| Formula | System | Method | Remark | Change in the electrostatic potential step (vacuum above minus below) [mV] | Switchable 2D polarization (half the magnitude of the change in the vertical dipole per area) [pC/m] |
|---|---|---|---|---|---|
| AP-stacked bilayer ZrSe$_2$ along the sliding path from AbC AcB to AbC BaC | sites lettered from the bottom, anions in capitals | HSE06-D3(BJ) on r2SCAN+rVV10 geometries | not checked against measurements | -110.8 | 0.490 |